MoO$_{2}$Br$_{2}$* + Zn* → MoO$_{2}$Br* + ZnBr* step on the (110) surface of Mo by RPBE//rev-vdW-DF2 (remark: only an estimate, as no saddle converged) => activation barrier from the separately adsorbed reactants 1.22 eV
2H-MoS$_{2}$ (space group P63/mmc) with P replacing 1% of the S atoms (3.7×10²⁰ cm⁻³), bulk layered crystal, periodic array of neutral dopants, at the undoped r2SCAN+rVV10 lattice, no spin-orbit coupling by r2SCAN on r2SCAN+rVV10 geometries (remark: the same calculation in HSE06 missed its lab check) => optical effective mass along c (undoped host with as many holes in rigid bands) 0.913 m_e, optical effective mass perpendicular to c (undoped host with as many holes in rigid bands) 0.734 m_e
α-cristobalite SiO$_{2}$(101) slab with single (Q3) silanols at a coverage of 4.9 nm⁻², Hf atom (bonded to 4 Br, and to 2 O of the surface) of intact adsorbed HfBr4, coverage 0.61 per nm² by PBEsol ΔSCF on r2SCAN+rVV10 geometries (remark: its lab check passed, but had no case like this; its calibration, in a metal, may not carry over; less sure for a transition metal in a compound) => core-level Hf 4f7/2 binding energy (from the vacuum level of the adsorbate-free surface, calibrated to one measured line) 22.68 eV
low-density amorphous InGaZnO$_{4}$ (4.75 g/cm³), O atom (of a hydroxyl; neighbours Zn at 2.21 Å (which has 4 O), In at 2.26 Å (6 O), In at 2.43 Å (6 O); H at 0.973 Å; 0.97 Å from the defect) at interstitial H (charge +1; as a hydroxyl; nearest metals Zn at 2.6 Å, In at 2.6 Å, In at 2.7 Å, Ga at 3.3 Å and Ga at 3.6 Å), 1 eV broadening, energy scale calibrated to ZnO's measured peak by r2SCAN with a full core hole (remark: such values missed their lab check; a learned potential made the glass; includes a lasting rearrangement of the glass) => onset of the O K-edge absorption (where the cross-section reaches 0.25 Mb) 533.23 eV, centroid of the O K-edge absorption (over 528 to 548 eV) 538.65 eV, peak energy of the O K-edge absorption (1st of 2 peaks) 535.6 eV, peak energy of the O K-edge absorption (2nd of 2 peaks) 544.0 eV
Si (Fd$\bar{3}$m), cleavage fracture on a (111) plane decorated with Sb_Si substitutional defects, 1.95 Sb per nm² or 1 per 4 primitive cells of the plane, neutral cell, cut between atomic planes 2.36 Å apart by r2SCAN => traction (at a rigid opening of 0.25 Å) 15.4 GPa, traction (at a rigid opening of 0.45 Å) 18.8 GPa, traction (at a rigid opening of 0.54 Å) 19.0 GPa, traction (at a rigid opening of 0.65 Å) 18.7 GPa, traction (at a rigid opening of 0.9 Å) 16.6 GPa, traction (at a rigid opening of 1.4 Å) 11.7 GPa
the gas-phase oxidative addition Rh(C2H4)Cp + HI → RhH(C2H4)CpI by ωB97X-D3(BJ) => Hirshfeld charge on the Rh in the first reactant 0.31 e, I-H distance (reacting bond in the second reactant) 1.61 Å, I-H Mayer bond order (reacting bond in the second reactant) 0.99, Hirshfeld charge on the I in the second reactant -0.06 e
reaction of H$_{3}$O⁺(aq) with the InP model cluster In(OH)$_{2}$(H$_{2}$O)-PH$_{2}$ that hydrolyzes the In–P bond, 3 further explicit waters, etchant at 1 mol/L, hydrolysis by ωB97M-V/C-PCM//B3LYP-D4 (remark: this method missed its lab check; the change with temperature is unreliable; the metal has fewer neighbors than in many solids, so may react far more easily than its film; the metal may hold too few waters; ωB97M-V's barriers on metals are below measured ones) => log10 of the Eyring rate per bond in s⁻¹ (80 °C, 1 mol/L of etchant) -3.1, log10 of the Eyring rate per bond in s⁻¹ (160 °C, 1 mol/L of etchant) -0.1
Si-N bond breaking by aqueous NH$_{4}$⁺/HF$_{2}$⁻ etchant in the Si nitride model cluster Si(OH)$_{3}$-N(SiH$_{3}$)$_{2}$, 3 further explicit waters, etchant at 1 mol/L, its parts already together, associative path by ωB97M-V/SMD//B3LYP-D4 (remark: this method missed its lab check) => electronic energy of the reactant complex relative to the separated reactants -46.9 kJ/mol, electronic energy of the first transition state relative to the separated reactants (Si-F forms and H transfer) -15.2 kJ/mol, electronic energy of the first intermediate relative to the separated reactants (adduct) -43.7 kJ/mol, electronic energy of the second transition state relative to the separated reactants (H transfer) -9.2 kJ/mol, electronic energy of the second intermediate relative to the separated reactants (adduct) -57.4 kJ/mol, electronic energy of the third transition state relative to the separated reactants (Si-N breaks) -55.5 kJ/mol